DFT results

## PbSe₂ [I4/mcm, #140], +1.5% biaxial strain parallel to (001)
GFN1-xTB (tight binding) results
remark: without LO-TO splitting
highest optical phonon frequency at Γ: 296 cm^-1